First-principles data

compound & symmetry & system & theory & remark & result \\
\hline
β-Ga2O3 & C2/m & S on O's site next to interstitial H, on the O site with 3 Ga neighbours at a mean 1.91 Å, net spin 0 μB at charge +3 and 1 μB at charge +2 & HISS & a lower electronic state was found; one charge is never the lowest (negative U); the pair isn't bound at some charges; such values missed their lab check & ΔE$_{rel}$ at q = +3, initial geometry q = +2 3.56 eV \\
monoclinic HfO$_{2}$ & - & Sc–vacancy defect pair (ScHf–VO), 3-fold Hf-coordinated O site, mean distance 2.08 Å, total magnetic moment 1 μB for q = +2 and 0 μB for q = +1 & DD-r²SCAN & from an extrapolated curve; such values missed their lab check & ΔE$_{rel}$ at q = +2, initial geometry q = +1 1.19 eV; mean number of phonons emitted (Huang–Rhys factor) on relaxing in charge state +2 from the charge +1 geometry 35 \\
β-Si$_{3}$N$_{4}$ & - & Al–Si defect pair (AlSi–SiN), 3-fold Si-coordinated N site, mean distance 1.73 Å, total magnetic moment 0 μB for q = +2 and 1 μB for q = +1 & DFT (r2SCAN) & it has rearranged away from the named sites; one charge is never the lowest (negative U); such values missed their lab check & ΔE$_{rel}$ at q = +2, initial geometry q = +1 1.54 eV; mean number of phonons emitted (Huang–Rhys factor) on relaxing in charge state +2 from the charge +1 geometry 37; effective vibrational quantum ħΩ at charge +2 along the generalized coordinate Q between charge states +2 and +1 38 meV; ΔE$_{rel}$ at q = +1, initial geometry q = +2 1.50 eV; mean number of phonons emitted (Huang–Rhys factor) on relaxing in charge state +1 from the charge +2 geometry 48; effective vibrational quantum ħΩ at charge +1 along the generalized coordinate Q between charge states +2 and +1 28 meV \\
4H-SiC & - & Ru interstitial defect (Ru$_\text{i}$), spin-polarized, total moment 0 μB at charge state +2 and 1 μB at charge state +1 & DFT (r2SCAN) & such values missed their lab check & ΔE$_{rel}$ at q = +2, initial geometry q = +1 0.36 eV; mean number of phonons emitted (Huang–Rhys factor) on relaxing in charge state +2 from the charge +1 geometry 5.8; effective vibrational quantum ħΩ at charge +2 along the generalized coordinate Q between charge states +2 and +1 53 meV; ΔE$_{rel}$ at q = +1, initial geometry q = +2 0.24 eV; mean number of phonons emitted (Huang–Rhys factor) on relaxing in charge state +1 from the charge +2 geometry 4.3; effective vibrational quantum ħΩ at charge +1 along the generalized coordinate Q between charge states +2 and +1 42 meV \\
Si & - & Sn–C defect pair (Sn$_\text{Si}$–C$_\text{i}$), spin-polarized, total moment 1 μB at charge state +1 and 0 μB at charge state 0 & DD-r²SCAN & such values missed their lab check & ΔE$_{rel}$ at q = +1, initial geometry q = 0 0.10 eV; mean number of phonons emitted (Huang–Rhys factor) on relaxing in charge state +1 from the charge 0 geometry 3.4; effective vibrational quantum ħΩ at charge +1 along the generalized coordinate Q between charge states +1 and 0 29 meV; ΔE$_{rel}$ at q = 0, initial geometry q = +1 0.10 eV; mean number of phonons emitted (Huang–Rhys factor) on relaxing in charge state 0 from the charge +1 geometry 3.5; effective vibrational quantum ħΩ at charge 0 along the generalized coordinate Q between charge states +1 and 0 30 meV \\
zinc-blende Si$_{0.5}$Ge$_{0.5}$ & - & P–vacancy defect pair (PGe–VSi), chemically ordered alloy, total spin moment of 0 μ_B in the +1 charge state and 1 μ_B in the 0 charge state & HISS & such values missed their lab check & ΔE$_{rel}$ at q = +1, initial geometry q = 0 0.17 eV; mean number of phonons emitted (Huang–Rhys factor) on relaxing in charge state +1 from the charge 0 geometry 13; effective vibrational quantum ħΩ at charge +1 along the generalized coordinate Q between charge states +1 and 0 13 meV; ΔE$_{rel}$ at q = 0, initial geometry q = +1 0.14 eV; mean number of phonons emitted (Huang–Rhys factor) on relaxing in charge state 0 from the charge +1 geometry 10; effective vibrational quantum ħΩ at charge 0 along the generalized coordinate Q between charge states +1 and 0 13 meV \\
alpha-Al2O3 & R-3c & C on O's site, net spin 1 μB at charge -1 and 0 μB at charge -2, in a metastable form at charge -2 & DFT (r2SCAN) & such values missed their lab check & ΔE$_{rel}$ at q = -1, initial geometry q = -2 1.31 eV; mean number of phonons emitted (Huang–Rhys factor) on relaxing in charge state -1 from the charge -2 geometry 17; effective vibrational quantum ħΩ at charge -1 along the generalized coordinate Q between charge states -1 and -2 69 meV; ΔE$_{rel}$ at q = -2, initial geometry q = -1 1.30 eV; mean number of phonons emitted (Huang–Rhys factor) on relaxing in charge state -2 from the charge -1 geometry 17; effective vibrational quantum ħΩ at charge -2 along the generalized coordinate Q between charge states -1 and -2 68 meV \\